Computed values

Q: What does DFT (r2SCAN) give for the hydrogen-fluorine pair (H<sub>i</sub>–F<sub>O</sub>) in m-hafnium oxide (charge 0, at a 3-fold site of O, C1 symmetry, local vibrational mode: the 2nd highest of 3)?
A: The harmonic frequency shift on replacing the defect's hydrogen with deuterium is -388.7 cm⁻¹ and the harmonic isotopic frequency ratio ω_H/ω<sub>D</sub> (D substituted for the H atom of the defect) is 1.393.

Q: What does r²SCAN+rVV10 give for tetragonal (P42/nmc) HfO2 with V on 6.25% of the cation sites and N on 3.12% of the anion sites (stress-free, one quasi-random Hf30V2O62N2 cell)?
A: The mean net Bader charge of V is 2.22 e, the mean net Bader charge of Hf is 2.73 e, the mean net Bader charge of O is -1.35 e and the mean net Bader charge of N is -1.35 e.

Q: What does DFT (r2SCAN) give for an O atom (bonded to 1 In, 1 Ga and 1 Zn; 3.61 Å from the defect) at an O vacancy holding two H (charge 0; as two H on metals; the missing O was bonded to 2 In and 2 Zn; nearest metals Zn at 2.1 Å, In at 2.2 Å, Zn at 2.6 Å, In at 3.2 Å and Ga at 3.4 Å) in InGaZnO<sub>4</sub> in a low-density amorphous state at 5.24 g/cm³ (remark: not checked against measurements; a learned potential made the glass; includes a lasting rearrangement of the glass; with the core hole its sign may differ)?
A: The initial-state O 1s core-level shift (CLS) from the mean O binding energy in the defect-free film is -0.02 eV and the initial-state oxygen 1s core-electron binding energy minus that of the same atom without the defect is -0.06 eV.

Task: estimate the DFT (PBEsol) result for Si,C-codoped wurtzite AlN with 4.17% of the cation sites occupied by Si and 4.17% of the anion sites by C (zero pressure, one Al<sub>46</sub>Si<sub>2</sub>C<sub>2</sub>N<sub>46</sub> SQS) (remark: not checked against measurements).
Answer: lattice parameter a 3.113 Å and c 4.984 Å

Task: estimate the DFT (r2SCAN) result for 4H-SiC (space group P6₃mc) in which As replaces 6.25% of the Si atoms (3.0×10²¹ cm⁻³) (ordered array of neutral impurities on quasi-cubic (k) sites, 4 nearest-neighbor C, pure host's r2SCAN lattice, local symmetry 3m, spin-orbit coupling neglected) (remark: the same calculation in HSE06 missed its lab check; another form is close in energy, and other methods may prefer it).
Answer: optical effective mass along the c axis (undoped host, rigid bands, same electron concentration) 1.37 m_e and in-plane (⊥ c) electron optical mass for the rigid-band host at equal carrier concentration 0.388 m_e

Q: What does DD-r²SCAN give for a silicon vacancy defect (VSi) in zircon-type hafnium silicate (total magnetic moment 1 μB for q = -3 and 0 μB for q = -4, metastable configuration at q = -4) (remark: one charge is never the lowest (negative U); such values missed their lab check)?
A: The relaxation energy in charge state -3, from the equilibrium geometry of charge state -4 is 1.72 eV, the Huang–Rhys S of the final charge state -3 after a vertical transition at the geometry of charge state -4 is 61, the effective phonon energy ħΩ in charge state -3, along the -3/-4 configuration coordinate is 25 meV, the relaxation energy in charge state -4, from the equilibrium geometry of charge state -3 is 1.78 eV, the Huang–Rhys S of the final charge state -4 after a vertical transition at the geometry of charge state -3 is 63 and the effective phonon energy ħΩ in charge state -4, along the -3/-4 configuration coordinate is 25 meV.

Task: estimate the r²SCAN+rVV10//rev-vdW-DF2 result for the fragmentation of adsorbed CH<sub>3</sub>OH into CH<sub>3</sub> and OH adspecies on Si-terminated TaSi<sub>2</sub>(10-12) (remark: the same calculation in rev-vdW-DF2 missed its lab check; a structure isn't fully relaxed; a lower path, on which other bonds change too, may exist).
Answer: E<sub>TS</sub> − E<sub>IS</sub>, with the adsorbed reactant as initial state 1.01 eV and transition-state energy referenced to the vapor-phase reactant 0.33 eV

Task: estimate the HISS result for a Si dangling bond (backed by two Si and one O) with added Cl near the interface of HfO2/SiO2 on Si(001) (interface 1 (SiO<sub>2</sub> on the upper Si(001) face), 0.6 Å into the Si) (remark: one site in one model; the site was built around H, so may be tight; a lower structure may be missing; not checked against measurements).
Answer: E<sub>b</sub>(Cl) at constant q = 0 (vs. free Cl atom, E<sub>b</sub> > 0 means bound) 3.87 eV, Cl binding energy with respect to the isolated atom, Fermi energy at the valence-band edge of Si (positive if binding is favourable) 3.37 eV, Cl detachment energy to a free atom (electron chemical potential at Si midgap, positive if bound) 3.87 eV and BE relative to gas-phase atomic Cl (E<sub>C</sub> − E<sub>F</sub> = 0 in Si, positive = favorable binding) 3.87 eV

Task: estimate the r²SCAN on r²SCAN+rVV10 geometries result for an O atom (in C3H9HfNO; bonded to H and Hf) of the adsorbed product of the step (O)2Hf(NEtMe)2* + H2O → (O)2Hf(NEtMe)(OH)* + HNEtMe (earlier: Hf(NEtMe)4 binds at O-H and loses NEtMe as HNEtMe, then the grafted group loses NEtMe as HNEtMe to another O-H) on amorphous SiO2 with 4.1 OH per nm² (coverage 0.69 per nm²) (remark: one small patch, and a learned potential made the glass; the surface is metastable, as it has a lower form; the product may have lower forms).
Answer: O Bader charge (ground state) -1.31 e, Bader atomic charge q(O) in the core-hole final state, hole charge counted -0.76 e and adsorbate Bader electron gain in the core-hole state (overstates charge transfer) 0.16

Task: estimate the hybrid DFT (HSE06) result for interstitial gallium (Ga<sub>i</sub>) diffusion in 4H-silicon carbide [P6<sub>3</sub>mc] (path: the lowest for long-range travel within one plane, charge +3) (remark: a rival form or path lies close; not checked against measurements).
Answer: ΔP<sub>min</sub>, lowest principal value of the transition-state elastic dipole tensor less the orientational average of the ground-state one (P > 0 for expansion) -6.2 eV, intermediate principal value of the saddle-point elastic dipole tensor relative to the orientation-averaged ground state (positive = expansive) -0.2 eV and largest eigenvalue of ΔP<sub>ij</sub> = P<sub>ij</sub>(saddle) − ⟨P<sub>ij</sub>(ground state)⟩ averaged over orientations (positive for lattice expansion) 13.0 eV

Q: What does r²SCAN+rVV10 give for the reaction Al* + 3 F* + CH4(g) → Al vacancy + AlF2(CH3)(g) + HF(g) at a top Al atom (originally bonded to 5 F) on amorphous-state AlF<sub>3</sub> (1.39 nm² slab cell) (remark: this method missed its lab check on which materials etch; one site of one small amorphous model)?
A: The total reaction energy per atom removed is 6.16 eV.

Q: What does r²SCAN+rVV10 give for wurtzite AlN with hafnium substituted on 6.25% of cation sites and a compensating cation-vacancy concentration of 2.08% of cation sites ((0001) film, -1% epitaxial strain, one Al<sub>44</sub>Hf<sub>3</sub>N<sub>48</sub> SQS supercell) (remark: not checked against measurements)?
A: The lattice parameter a is 3.107 Å and the c is 5.027 Å.

Task: estimate the one-shot HSE06 on r²SCAN+rVV10 orbitals and geometries result for a free-standing (101) film of 6 cation layers cut from tetragonal (P42/nmc) HfO2 (indexed on a 3.6 × 3.6 × 5.2 Å cell, bare, doped with 1 Nb for Hf and 1 N for O per 45 Å² cell, dopants in the second cation layer) (remark: not checked against measurements; the doped film is only metastable; the k-mesh can miss a band edge).
Answer: ionization energy of the surface near the dopants 7.90 eV, IP (far surface) 7.90 eV, E<sub>EA</sub> at the dopant-side face 3.08 eV, electron affinity (EA) at the face farther from the dopants 3.08 eV and theoretical bandgap energy (counting any surface states) 4.82 eV

Q: What does ωB97M-V//ωB97X-D3(BJ) give for the reactant complex of the gas-phase abstraction Pt(CH3)2(cod) + CH3 → Pt(cyclo[CH2CH2CHCHCH2CHCHCH])(CH3)2 + CH4 (doublet; cod: 1,5-cyclooctadiene) (remark: not checked against measurements)?
A: The relative enthalpy ΔH at 298 K (isolated reactants taken as zero) is -30.6 kJ/mol.

Task: estimate the DFT (PBEsol) result for the Al-terminated θ-CuAl2(110) / 8.2 Cl atoms per nm² / Al2-terminated θ-CuAl2(110) junction (listed from the bottom up, close-packed rows parallel) (remark: the same calculation in r2SCAN missed its lab check; an idealized interface; a small or negative work is unsure).
Answer: W<sub>sep</sub> at the weakest cut 0.01 J/m2

Task: estimate the B2GP-PLYP-D3(BJ)//ωB97X-D3(BJ) result for the gas-phase dissociative ionization e⁻ + MoCl2(NCMe)2 → MoCl(NCMe)2⁺ + Cl + 2 e⁻ (NCMe: acetonitrile) (remark: not checked against measurements).
Answer: thermochemical threshold E<sub>th</sub>(0 K) 9.66 eV

Task: estimate the DFT (PBEsol) result for Sc-doped wurtzite AlN with Sc on 8.33% of cation sites (ε = +1% (biaxial), (0001) film, Al<sub>44</sub>Sc<sub>4</sub>N<sub>48</sub> SQS supercell, collective wurtzite-to-wurtzite inversion via the layered-hexagonal geometry) (remark: the same calculation in r2SCAN+rVV10 missed its lab check; real films switch at far lower fields).
Answer: forward-switching intrinsic E<sub>c</sub>, from the steepest gradient of the energy–polarization path 26.9 MV/cm and homogeneous-switching coercive field from the path's steepest slope, backward 26.8 MV/cm

Q: What does rev-vdW-DF2 give for the reaction CH3NCH2* + O* → CH3NCH* + OH* on Ru(0001)?
A: The breaking C-H bond distance at the TS is 1.49 Å, the d<sub>TS</sub>(H-O), forming bond is 1.30 Å, the rigid-slab imaginary frequency at the first-order saddle point, given as a positive number is 1542 cm⁻¹, the net charge on the adsorbate at the saddle point (Bader partitioning) is -1.10 e and the ZPE(TS) − ZPE(reactant state) is -0.15 eV.

Task: estimate the HSE06 on r²SCAN+rVV10 geometries result for polar orthorhombic (Pca21) ZrO2 with Gd on 6.25% of the cation sites and compensating vacancies on 1.56% of the O sites ((111) film at +1% biaxial strain, one quasi-random Zr30Gd2O63 cell, uniform polarization reversal with oxygen crossing the cation planes, through Pbcm) (remark: not checked against measurements).
Answer: activation barrier for ferroelectric switching 182.0 meV per formula unit

Q: What does transition-state theory on PBEsol give for an Ti self-adatom on Ti(0001) (remark: the same calculation in r2SCAN+rVV10 missed its lab check on barriers; the program warned about an electronic state)?
A: The adatom hop rate per path along the easy diffusion direction at 25 °C is 2.1e+10 s⁻¹ and the adatom hop rate per path along the easy diffusion direction at 100 °C is 4.8e+10 s⁻¹.

Task: estimate the r²SCAN+rVV10 result for a 2-atom Sb cluster on bare GaN(10-10) (lowest form found, unreacted with the surface) (remark: this method missed its lab check).
Answer: E<sub>b</sub>/n relative to isolated adatoms (positive = attractive) 0.73 eV, reaction energy for cluster(N) → cluster(N−1) + isolated adatom, all adsorbed 1.46 eV and binding energy per atom relative to free atoms (positive = bound) 3.09 eV

Q: What does HSE06 on r²SCAN geometries give for an O atom (bonded to 1 In, 1 Ga and 1 Zn; 2.98 Å from the defect) at an O vacancy (charge 0; the missing O was bonded to 1 In, 1 Ga and 2 Zn; nearest metals Ga at 1.8 Å, Zn at 1.9 Å, Zn at 2.4 Å, In at 2.5 Å and In at 3.4 Å) in amorphous In-Ga-Zn-O (In:Ga:Zn = 3:1:2) (remark: such values missed their lab check; a learned potential made the glass)?
A: The C_Q(¹⁷O) is 4.88 MHz.

Task: estimate the r²SCAN+rVV10//rev-vdW-DF2 result for cyclo[CH2CH2CH2CH2CH2CH2CHCH] adsorbed on Al/Ir-terminated IrAl(110) (remark: the same calculation in rev-vdW-DF2 missed its lab check).
Answer: energy of adsorption (negative = exothermic) -1.86 eV and ΔE<sub>form</sub> (ref. CH<sub>4</sub>(g) and H<sub>2</sub>(g)) 5.87 eV

Q: What does rev-vdW-DF2//r²SCAN+rVV10 give for the reaction Zr* + F* + H(Me2amd)(g) → Zr(Me2amd)* + HF(g) (Me2amd = N,N'-dimethylacetamidinate) at a top Zr atom (originally bonded to 6 F) on β-phase ZrF<sub>4</sub>(100) (1.54 nm² slab cell) (remark: not checked against measurements)?
A: The reaction energy of ligand uptake is -0.18 eV.